compound  space group  system  method  remark  result
TiNb₂Al₂  No. 127  lattice parameters set to TiMo₂Al₂ values  mBEEF  -  DOS within ~0.2 eV of E_F 0.704 states/eV per atom
CTiV  P3m1  3 + 3 superlattice  PBEsol  -  DOS within ~0.4 eV of E_F 0.824 states/eV per atom
Pd₃Se₂  No. 155  P = 5 GPa  MACE-MPA-0 (machine-learned potential)  -  lowest optical phonon frequency at Γ (imaginary shown as negative) 93.50 cm^-1
InSnSb  P3m1  -0.75% uniaxial strain along [0001]  r²SCAN  without LO-TO splitting  highest optical phonon frequency at Γ 125 cm^-1
Cd₂MnI₆  No. 162  -  rVV10  -  volume per atom 35.6 Å3/atom
LiHTe  Ama2  -  PBE0  without LO-TO splitting  highest optical phonon frequency at Γ 2111 cm^-1
WMnFeAl  No. 216  (001) plane strained biaxially by +1%  optB88-vdW  -  volume per atom 12.7 Å3/atom
Ar  No. 223  P = 1.5 GPa  rVV10  doubtful: two programs disagree under rVV10  lowest optical phonon frequency at Γ (imaginary shown as negative) 35.02 cm^-1
half-Heusler ZrRuTe  -  -  HSE06  -  lowest optical phonon frequency at Γ (imaginary shown as negative) 188.0 cm^-1
CsRbAu₂F₈  No. 44  -  HSE06  -  ΔH_f -1.82 eV/atom
zinc-blende SiGe  No. 216  P = 1.5 GPa  r²SCAN  -  calculated E_g^dir 2.326 eV
BaAl5  P6/mmm  -  PET-OMat-S (machine-learned potential)  -  volume per atom 23.3 Å3/atom
BaAs  C2/m  -  LDA  -  DOS within ~0.2 eV of E_F 0.156 states/eV per atom; avg. Fermi velocity v_F 2.371 10⁵ m/s
Mn₂Fe₂Ni  No. 107  uniaxially strained by +1% along [001], zero transverse strain  r²SCAN  without LO-TO splitting  highest optical phonon frequency at Γ 307 cm^-1
Ta2NbWRu2  Cmmm  at 20 GPa  HSE06  -  DOS within ~0.2 eV of E_F 0.349 states/eV per atom
PbGeCl₂I₂  No. 2  lattice parameters set to SnPbCl₂I₂ values  DD-PBE0  -  calculated VBM–CBM gap 3.56 eV